Simulation summary

## FeCoPt intermetallic (C2/m, monoclinic), biaxial ε∥ = +1%, (100) plane
rSCAN results
theoretical band gap: 0.0 eV